Simulation summary

triclinic ordered Hg0.2Zn0.5Cd0.3S0.2Te0.8 [P1] / PET-OMat-S+D3(BJ) (machine-learned potential) / bulk modulus B0: 47 GPa